Computed values

formula  case  method  remark  result
amorphous Al$_2$O$_3$ surface with OH at an areal density of 7.2 nm⁻²  Cl atom (in a molecule with no bond to the surface; bonded to Si; accepting an H bond from O) of intact adsorbed SiMe3Cl, θ = 0.90 nm⁻²  PBEsol ΔSCF on r²SCAN+rVV10 geometries  not checked against measurements; one small patch, and a learned potential made the glass; the surface is metastable, as it has a lower form; at best metastable, as a reacted form is lower  ΔE$_B$(Cl 2p3/2) vs. Si-bound Cl in SiMe3Cl(g) -0.65 eV
hydroxylated monoclinic HfO2(-111), with 2.3 terminal OH and 2.3 bridging OH per nm²  Cl atom (bonded to Hf of the surface; accepting an H bond from O) of reacted Si(nPr)Cl3 (split into C3H7Cl2Si (on Hf and O) and Cl (on Hf)), coverage 0.76 per nm²  HSE06 ΔSCF on r²SCAN+rVV10 geometries  not checked against measurements; other products may be lower  core-level Cl 2p3/2 binding-energy shift (relative to Cl bonded to Si in gaseous Si(nPr)Cl3) -3.33 eV
bare CoSi2(111), ending in a Si-Co-Si trilayer  Cl atom (in Cl3Ge; bonded to Ge; one of 2 alike) of reacted GeCl4 (split into Cl3Ge (on Co and Si) and Cl (on Co and Si)), coverage 0.91 per nm²  RPBE ΔSCF on r²SCAN+rVV10 geometries  not checked against measurements; other products may be lower  chemical shift of the chlorine 2p3/2 binding energy relative to chlorine bonded to germanium in GeCl$_4$ vapour, corrected by adding the work function of the adsorbate-free surface -2.84 eV
bare a-InGaZnO$_4$  Cl atom (bonded to Al, and to In of the surface) of intact adsorbed AlCl3, θ = 0.86 nm⁻²  r²SCAN ΔSCF on r²SCAN+rVV10 geometries  not checked against measurements; one small patch, and a learned potential made the glass  Cl 2p3/2 core-level shift (CLS) from the line of Cl bound to Al in gas-phase AlCl$_3$ -1.67 eV; ΔBE_initial(Cl 2p3/2) vs. Cl bonded to Al in AlCl$_3$(g) -0.04 eV; screening contribution to the Cl 2p3/2 binding energy shift with respect to Cl bound to Al in gaseous AlCl$_3$ -1.63 eV
(111) surface of iridium with 25% of its fcc hollows occupied by oxygen in a 2×2 superstructure  Cl atom (bonded to Ir of the surface) of reacted PCl3 (split into Cl2P (on Ir and O) and Cl (on Ir)), θ = 0.98 nm⁻²  r²SCAN ΔSCF on r²SCAN+rVV10 geometries  not checked against measurements; other products may be lower  chemical shift of the chlorine 2p3/2 binding energy relative to chlorine bonded to phosphorus in PCl$_3$ vapour, corrected by adding the work function of the adsorbate-free surface -3.81 eV; initial-state term of ΔE$_B$(Cl 2p3/2) relative to Cl attached to P in PCl$_3$ gas, after adding the work function Φ of the adsorbate-free surface -0.83 eV; final-state contribution to the Cl 2p3/2 core-level shift relative to Cl bonded to P in gas-phase PCl$_3$, with the work function of the adsorbate-free surface added -2.98 eV
pristine NiSi(010) in the Pnma setting with b as the smallest lattice parameter  Cl atom (in Cl3Ti; bonded to Ti, and to Si of the surface; one of 2 alike) of reacted TiCl4 (split into Cl3Ti (on Ni and Si) and Cl (on Si)), θ = 0.89 nm⁻²  RPBE ΔSCF on r²SCAN+rVV10 geometries  not checked against measurements; the thin slab distorts; the surface is metastable, as it has a lower form; other products may be lower  chemical shift of the chlorine 2p3/2 binding energy relative to chlorine bonded to titanium in TiCl$_4$ vapour, corrected by adding the work function of the adsorbate-free surface -2.47 eV
α-cristobalite SiO2(101) with 4.9 single silanols per nm²  Cl atom (in Cl3H2MoN; bonded to Mo; accepting 2 H bonds from O) of the adsorbed product of the step O-MoCl4* + NH3 → O-MoCl3(NH2)* + HCl (earlier: MoCl5 binds at O-H and loses Cl as HCl), coverage 0.61 per nm²  PBEsol ΔSCF on r²SCAN+rVV10 geometries  not checked against measurements; the product may have lower forms  Cl 2p3/2 core-level shift (CLS) from the line of Cl bound to H in gas-phase HCl -2.81 eV
clean Ru(0001)  Cl atom (bonded to 3 Ru of the surface) of the adsorbed product of the step TaCl5 → TaCl4* + Cl*, θ = 0.99 nm⁻²  RPBE ΔSCF on r²SCAN+rVV10 geometries  not checked against measurements; the product may have lower forms  Cl 2p3/2 CLS w.r.t. site-averaged Ta-bound Cl in TaCl$_5$(g) (adsorbate-free surface WF added) -2.09 eV
bare Si(100), with buckled dimers (p(2×2))  Cl atom (bonded to Si of the surface) of reacted BCl3 (split into BCl2 (on Si) and Cl (on Si)), coverage 0.85 per nm²  HSE06 ΔSCF on r²SCAN+rVV10 geometries  not checked against measurements; other products may be lower  Cl 2p3/2 core-level shift (CLS) from the line of Cl bound to B in gas-phase BCl$_3$ -2.93 eV
bare, unpassivated ($\bar{1}$11) surface of the monoclinic polymorph of ZrO$_2$  Cl atom (in Cl2HSi; bonded to Si, and to Zr of the surface; one of 2 alike) of reacted SiHCl3 (split into Cl2HSi (on O and Zr) and Cl (on Zr)), θ = 0.75 nm⁻²  HSE06 ΔSCF on r²SCAN+rVV10 geometries  not checked against measurements; other products may be lower  Cl 2p3/2 core-level shift (CLS) from the line of Cl bound to Si in gas-phase SiHCl$_3$ -1.01 eV
clean Cu(100)  Cl atom (in ClMoO2; bonded to Mo) of reacted MoO2Cl2 (split into ClMoO2 (on Cu) and Cl (on Cu)), θ = 0.99 nm⁻²  RPBE ΔSCF on r²SCAN+rVV10 geometries  not checked against measurements; other products may be lower  chemical shift of the chlorine 2p3/2 binding energy relative to chlorine bonded to molybdenum in MoO$_2$Cl$_2$ vapour, corrected by adding the work function of the adsorbate-free surface -3.40 eV
bare C54-TiSi2(001)  Cl atom (in Cl2Si2; bonded to Si; one of 2 alike) of reacted Si2Cl6 (split into Cl2Si2 (on Si and Ti), 3 × Cl (on Ti) and Cl (on Si and Ti)), coverage 0.64 per nm²  r²SCAN ΔSCF on r²SCAN+rVV10 geometries  not checked against measurements; the thin slab distorts; the surface is metastable, as it has a lower form; other products may be lower  chemical shift of the chlorine 2p3/2 binding energy relative to chlorine bonded to silicon in Si$_2$Cl$_6$ vapour, corrected by adding the work function of the adsorbate-free surface -3.90 eV; initial-state term of ΔE$_B$(Cl 2p3/2) relative to Cl attached to Si in Si$_2$Cl$_6$ gas, after adding the work function Φ of the adsorbate-free surface -1.56 eV; final-state contribution to the Cl 2p3/2 core-level shift relative to Cl bonded to Si in gas-phase Si$_2$Cl$_6$, with the work function of the adsorbate-free surface added -2.34 eV